crystal, space group, system, functional, remark, result
Mg2RhCoSb2 (magnesium rhodium cobalt antimonide), "C2/c, No. 15", "Ir at the Rh position (Ir_Rh), 1 in 4", DFT-HSE06, -, mean density of states in a window of roughly ±0.4 eV centred on E_F 0.273 states/eV per atom; spin polarisation near the Fermi level -1.45 %; total spin magnetic moment of the cell 5.744 Bohr magnetons; max. atomic spin moment m_s 1.839 Bohr magnetons
Li2TiF6 (lithium titanium fluoride), "P-31m, No. 162", "neutral F-site vacancy (V_F), 27-atom cell", TASK, -, total spin magnetic moment of the cell 1 Bohr magnetons; max. atomic spin moment m_s 0.705 Bohr magnetons
CsAlSe2, C2/c, "(001) surface, 16.6 Å film", HSEsol, -, calculated bandgap 3.45 eV
Al2In3P2As3, "Imm2, No. 44", -, DD-RSH-CAM, -, calculated width of the largest electronic gap close to E_F 1.481 eV; calculated HOMO-LUMO energy gap ΔE_HL 1.481 eV
Co-Au-Ag-Sn compound CoAuAgSn2, "P3m1, No. 156", "neutral Co-site vacancy (V_Co), 30-atom cell", DFT-PBEsol, doubtful, total spin magnetic moment of the cell 0.000 Bohr magnetons
Co-Ni-Cu compound Co4NiCu, "P-6, No. 174", "neutral Cu-site vacancy (V_Cu), 36-atom cell, from the pure elements", DFT-r2SCAN, -, formation energy 1.35 eV
Ir-In compound IrIn5, "I4/mcm, No. 140", "(100) surface, 10.6 Å film", BEEF-vdW, -, mean density of states in a window of roughly ±0.2 eV centred on E_F 0.481 states/eV per atom
RuI3 (ruthenium iodide), "R-3, No. 148", "sheet, 1 layer", r²SCAN+rVV10+SOC, -, valence band maximum below the vacuum level 5.44 eV
Sc4AsS3, "I4/mmm, No. 139", "neutral S-site vacancy (V_S) (site 1 of 2), 32-atom cell", HSEsol, -, mean density of states in a window of roughly ±0.4 eV centred on E_F 0.409 states/eV per atom
ordered FeGa0.5Al0.5, "Fm-3m, No. 225", "neutral Ga-site vacancy (V_Ga), 32-atom cell", AM05, doubtful, total spin magnetic moment of the cell 12.68 Bohr magnetons
WMo2S5Te, P3m1, "Sb substituting for Te, 1 in 7", DFT-HSE06, -, calculated width of the largest electronic gap close to E_F 0.323 eV; calculated HOMO-LUMO energy gap ΔE_HL 0.000 eV
HfS (hafnium sulfide), "I41md, No. 109", "(110) surface, 11.9 Å film", DFT-r2SCAN, -, E_vac − E_CBM 2.78 eV
C54 TiSi2, Fddd, "Ni substituting for Ti, 1 in 12", MACE-MPA-0 (machine-learned potential), -, substitutional energy 1.75 eV
Cs2GeSe4, C2/m, "Rb substituting for Cs (site 2 of 2), 1 in 12", DFT-PBEsol, -, substitutional energy 0.18 eV
SnGe8C, "Cm, No. 8", -, r²SCAN+SOC, doubtful: it includes the strain energy of another functional's geometry, formation energy 0.25 eV/atom
Ca2ZnO3 (calcium zinc oxide), "Immm, No. 71", -, DFT-r2SCAN, -, atomic volume 12.4 A^3/atom
Ba-Mg-Ag compound Ba4MgAg2, "P63/mmc, No. 194", "Au at the Ag position (Au_Ag), 1 in 12", DFT-r2SCAN, -, lattice constant a 6.021 Å; c lattice constant 17.85 Å; avg. dopant–NN distance (11 neighbors) 3.699 Å; per-atom volume change ΔV/V_0 -0.436 %
TlCdBr3 (thallium cadmium bromide), "Pnma, No. 62", "(010) surface, 8.2 Å film", N12, doubtful: a label or description may not fit the structure that was computed, E_vac − E_CBM 2.74 eV
SnPo, "F-43m, No. 216", "(110) surface, 12.7 Å film", DFT (LDA), doubtful: the gap is so narrow that the bands may be crossed or inverted, calculated bandgap 0.12 eV
Ba-Mg-Zn compound BaMg6Zn4, "P-6m2, No. 187", "Sn at the Zn position (Sn_Zn) (8-fold site), 1 in 12", DFT-r2SCAN, -, lattice constant a 7.837 Å; c lattice constant 4.560 Å; avg. dopant–NN distance (8 neighbors) 2.953 Å; per-atom volume change ΔV/V_0 1.383 %
Ni-Ag-Cu compound NiAgCu2, "I4/mmm, No. 139", "(100) surface, 3.7 Å film", DFT-r2SCAN, -, mean NN distance 2.463 Å; slab thickness d between the centres of the outermost atoms 2.847 Å; shortest nearest-neighbor distance 2.413 Å
CsMnVCl6 (cesium manganese vanadium chloride), "P312, No. 149", "(11-20) surface, 9.5 Å film", DFT-HSE06, -, valence band maximum below the vacuum level 7.30 eV
Ca3MgO4 (calcium magnesium oxide), "Pmmm, No. 47", "Li at the Mg position (Li_Mg), 1 in 4", HISS, doubtful, total spin magnetic moment of the cell 1 Bohr magnetons
Ba2Ag2Sn, C2/c, "(010) surface, 6.3 Å film", r²SCAN+D3(BJ), doubtful: it includes the strain energy of another functional's geometry, surface formation energy 0.78 J/m2